First-principles data

| compound | symmetry | method | electric field gradient (EFG) Vzz at iron nuclei [×10²¹ V/m²] | quadrupole asymmetry parameter for iron | electric field gradient (EFG) Vzz at nickel nuclei [×10²¹ V/m²] | quadrupole asymmetry parameter for nickel | magnitude of CQ(Ni) [MHz] | highest NQR transition frequency for Ni [MHz] |
|---|---|---|---|---|---|---|---|---|
| FeNi2Ga3 | P4/mmm | r2SCAN | -2.35 | 0.36 | -1.23 | 0.41 | 4.83 | 2.48 |